antipolar orthorhombic (Pbca) Hf0.5Zr0.5O2 with In on 12.5% of the cation sites and compensating vacancies on 3.12% of the O sites, stress-free, one quasi-random Hf14Zr14In4O62 cell by HSE06 on r2SCAN+rVV10 geometries (remark: not checked against measurements) -> relative energy (polar Pca2_1 phase = 0) -5.7 meV per formula unit
reaction SiH2Cl2(g) + Si2Cl6(g) → SiH2ClSiCl3(g) + SiCl4(g) by ωB97X-D3(BJ) -> 298 K reaction entropy at 1 bar 4.9 J/(mol K), zero-point energy correction to the reaction enthalpy -0.9 kJ/mol
gaseous Si(NMe2)2(OMe)⁻, singlet, anion of: bis(dimethylamido)(methoxo)silicon by ωB97X-D3(BJ) -> centre-to-ligand Si–N distance 1.813 Å, silicon–oxygen distance 1.759 Å, nitrogen–silicon–nitrogen angle 103 °, smallest angle subtended at silicon by its nitrogen and oxygen neighbours 96 °, largest angle subtended at Si by N and O 97 °
clean W(110), NH3 adsorbed on a full inhibitor layer of acetylacetone (enol) (bound by Hacac → C5H7O2* + ½ H2; 2.7 per nm²), cell footprint 1.48 nm², gas pressure set to 10 Pa by transition-state theory on optB88-vdW//r2SCAN+rVV10 (remark: r2SCAN+rVV10 missed its lab check on layers' densities and losses) -> log10 θeq of the intact molecule at 250 °C, neglecting reactions -9.9
underdense amorphous InGaZnO4 of density 4.75 g/cm³, O atom (bonded to 2 In and 1 Zn at 1.90 to 2.10 Å), non-defective cell, melt-quench realization 6 by HSE06 on r2SCAN geometries (remark: such values missed their lab check; a learned potential made the glass) -> nuclear quadrupole coupling constant C_Q of ¹⁷O 5.15 MHz
TaNBr2* dissociation to TaNBr* + Br* over ε-TaN(10-11) with N termination by rev-vdW-DF2 -> length of the breaking Ta-Br bond in the transition state 3.12 Å, TS imaginary mode frequency with a frozen slab (absolute value) 40 cm⁻¹, q_ads(TS), net Bader charge -0.48 e, ZPE correction to the forward barrier -0.01 eV
the gas-phase dissociative ionization e⁻ + SiCl3Br → SiCl2Br + Cl⁺ + 2 e⁻ by r2SCAN-D4//ωB97X-D3(BJ) (remark: not checked against measurements) -> thermodynamic threshold (T = 0 K) 17.50 eV
reactant complex of the gas-phase reaction CoCp(CO) + Si(CH3)(OSiH3)3 → Co(Si(OSiH3)3)(CH3)Cp(CO), triplet; second reactant: a molecular model of a methyl; surface modeled: a low-k organosilicate by r2SCAN-D4//ωB97X-D3(BJ) (remark: not checked against measurements) -> ΔH_298 with respect to the isolated reactants -34.4 kJ/mol
the reactant complex of the gas-phase oxidative addition RuCl2(CO)2 + Si2H6 → Ru(SiH3)2Cl2(CO)2, singlet by PBE0-D3(BJ)//ωB97X-D3(BJ) (remark: not checked against measurements) -> ΔH_298 with respect to the isolated reactants -76.6 kJ/mol
diamond (carbon), B substitutional paired with a Be substitutional, defect charge 0, pseudo-C_3v configuration by RPBE at r2SCAN's lattice -> average B–C bond length over 3 bonds to the defect B 1.532 Å, average Be–C bond length over 2 bonds to the defect Be 1.599 Å
conversion of adsorbed Hf(NH2)Br to adsorbed Hf(HBr)(NH) on the Hf/N-terminated HfN(100) surface by optB88-vdW//rev-vdW-DF2 (remark: the same calculation in rev-vdW-DF2 missed its lab check; the program warned about an electronic state; probably too high; only an estimate, as no saddle converged) -> activation barrier relative to the adsorbed reactant 3.06 eV
H-terminated Si(100)-(2×1) (one H per dimer atom), etch step (*Si)2(*SiH)Si(NH2) + HF(g) → (*Si)2SiF(NH2) + *SiH2 (HF breaking the Si-Si dimer bond), 1.18 nm² slab model by HSE06-D3(BJ)//r2SCAN+rVV10 (remark: not checked against measurements) -> E_ads = E(surface + reactant) − E(surface) − E(reactant) -0.53 eV, reaction energy from separated reactants to product -1.35 eV
germanium (Ge) (space group Fd-3m), Ge recoil, single 14.3 eV recoil along [-1 -0.32 -0.49] in a 144-atom cell at 0 K, 4-fold Ge coordination, launched 54° from the vector to a bonded neighbour, initial line of flight passing 0.6 Å from the Ge atom 4.7 Å ahead by PBEsol on r2SCAN geometries (remark: not checked against measurements) -> trajectory's peak potential energy above that of the defect-free crystal 10.02 eV
CH2NH2 adsorbed on the Si-terminated TiSi(210) surface (b < c < a) by RPBE//rev-vdW-DF2 (remark: the same calculation in rev-vdW-DF2 missed its lab check) -> ΔE_form with CH4, NH3 and H2 gases as the energy reference 1.41 eV
monoclinic hafnia, substitutional C impurity at the Hf site by r2SCAN -> unpaired-electron count n_unp at a net charge of +3 1, unpaired-electron count n_unp at a net charge of +2 0.0, unpaired-electron count n_unp at a net charge of +1 1, unpaired-electron count n_unp at a net charge of 0 0.0, unpaired-electron count n_unp at a net charge of -2 0.0, unpaired-electron count n_unp at a net charge of -4 0.0
CHC(ads) → CH(ads) + C(ads) on Mo(110) by rev-vdW-DF2 (remark: this method missed its lab check) -> activation barrier relative to the adsorbed reactant 1.32 eV
wz-CoO(0001) with 5.7 bridging OH nm⁻², as a model of the native oxide on cobalt, reaction H2 → H* + H*, cell footprint 1.40 nm², gas pressure set to 10 Pa by transition-state theory on rev-vdW-DF2//r2SCAN+rVV10 (remark: r2SCAN+rVV10 missed its lab check on barriers; the product can fall back, so it assumes a further step that takes 1 s; this method nearly closes the oxide's gap; with estimated vibrations) -> log10 of the net rate per site in s⁻¹ at 150 °C, ignoring competing reactions -8.4, log10 of the net rate per site in s⁻¹ at 250 °C, ignoring competing reactions -8.7, log10 of the net rate per site in s⁻¹ at 350 °C, ignoring competing reactions -9.0, log10 of the net rate per site in s⁻¹ at 450 °C, ignoring competing reactions -9.1
SiO2 on the polar faces of 4H-SiC (model 2), C atom (bonded to 4 Si at 1.89 to 1.94 Å; 1.9 Å from the defect's centre; 1.3 Å into the 4H-SiC from the interface at the Si face (0001) of 4H-SiC) at a Si dangling bond (backed by three C) (charge 0; spin moment 1 μB; 0.8 Å into the 4H-SiC from the interface at the Si face (0001) of 4H-SiC) in a stack by PBEsol ΔSCF on HSE06 geometries (remark: atoms' shifts narrowly missed their lab check; one small model of the interface) -> initial-state C 1s binding energy shift relative to the same atom in the defect-free structure 0.16 eV, final-state relaxation contribution to the C 1s BE shift vs. the same atom with no defect -0.09 eV
gaseous SnF4(PMe3), name: tetrafluoro(trimethylphosphine)tin by ωB97X-D3(BJ) -> shortest Sn–F bond length (central atom to ligand) 1.898 Å, longest Sn–F distance from the central atom to a ligand 1.936 Å, tin–phosphorus distance 2.533 Å, narrowest F–Sn–F angle 96 °, largest F–Sn–F bond angle 119 °, smallest angle subtended at tin by its fluorine and phosphorus neighbours 84 °
Cu(100), with half a layer of Cl in fourfold hollows (c(2×2)), recoil ejection of Cl from the surface, Cl recoil perpendicular to and away from the surface, outermost site, 4 Cl–Cu surface bonds, cell area 1.01 nm², 0 K by r2SCAN -> mean length of its Cl-Cu bonds to the surface (before the kick) 2.44 Å, Bader effective charge of the struck chlorine atom before momentum transfer -0.53 e, average Bader charge on the bonded Cu neighbours prior to recoil 0.25 e
Ru (space group P63/mmc), solute Sn on the (0001) surface, unreconstructed, with the B step (close-packed, with a triangular microfacet), on the vicinal (01-19) surface with terraces 10.5 Å wide on average, between A and B steps in turn, one Sn per 8.1 Å of step, with Sn as an adatom on the terrace, in an fcc hollow by PBEsol -> Δz above the unrelaxed top layer of the terrace 2.17 Å, shortest Sn-Ru interatomic distance 2.69 Å
α-Al2O3 (space group R-3c), Cl on O's site next to interstitial H, charge +1, spin 1/2, about C1 symmetry, nucleus: O with 4 Al at 1.78 to 1.97 Å, 2.09 Å from the atom with the most spin by HSE06 (remark: this charge is never the stable one) -> Np↑ − Np↓ in the atom's PAW sphere 0.041 electrons
amorphous indium gallium oxide with an atomic In:Ga ratio of 3:1, 13 non-hydroxyl O atoms (those within 4 Å of the defect) at interstitial H (charge +1; as a hydroxyl; nearest metals In at 2.5 Å, In at 2.6 Å, In at 2.8 Å, In at 2.9 Å and In at 2.9 Å) by r2SCAN (remark: not checked against measurements; a learned potential made the glass; without the cell's charged background, about 0.2 eV higher per unit of positive charge) -> mean initial-state chemical shift in O 1s binding energy with respect to the same sites in the defect-free host 0.16 eV
2-ML-thick Cu film grown pseudomorphically on Co(0001) by r2SCAN+rVV10 (remark: the added element's arrangement is assumed) -> WF 4.90 eV